DFT results

Calculations on Hg2P3Cl (space group C2/c) with r2SCAN yield an ion-clamped dielectric constant (r²SCAN) of 10.00.

With r2SCAN, we obtain for K2Te3 (space group Pnma) an ion-clamped dielectric constant (r²SCAN) of 7.94.

Measurements on Ba0.5Sr0.5TiO3 (alloy, Pm-3m) find an electronic permittivity of 5.43 (298 K, square of refractive index, film deposited at 25% OMR, refractive index squared). With r2SCAN, we obtain for ordered Ba0.5Sr0.5TiO3 (space group P63/mmc) an ion-clamped dielectric constant (r²SCAN) of 5.03.

Calculations on ordered Cs0.5Rb0.5Br2.5Cl0.5 (space group Pmn21) with r2SCAN yield an ion-clamped dielectric constant (r²SCAN) of 3.46.

Calculations on cubic Cs2AgSbCl6 with r2SCAN yield an ion-clamped dielectric constant (r²SCAN) of 4.10.

With r2SCAN, we obtain for stannite Cu2HgGeS4 (space group I-42m) an ion-clamped dielectric constant (r²SCAN) of 10.54.

With r2SCAN, we obtain for CsNbMoO6 (space group Ima2) an ion-clamped dielectric constant (r²SCAN) of 4.71.

Calculations on KCuSe (space group P63/mmc) with r2SCAN yield an ion-clamped dielectric constant (r²SCAN) of 6.44.

Calculations on BaSrYSbO6 (space group F-43m) with r2SCAN yield an ion-clamped dielectric constant (r²SCAN) of 3.81.

Calculations on CaI2 (space group Fd-3m) with r2SCAN yield an ion-clamped dielectric constant (r²SCAN) of 3.49.

Calculations on CaTeO3 (space group Pnma) with r2SCAN yield an ion-clamped dielectric constant (r²SCAN) of 3.77.

Calculations on Li7BiO6 (space group R3m) with r2SCAN yield an ion-clamped dielectric constant (r²SCAN) of 3.25.